Calculated properties

* Ca₃Cu₂Zn (#123): r2SCAN imaginary part of the interband dielectric function at 3 eV 6.6, imaginary part of the interband dielectric function at 5 eV 3.5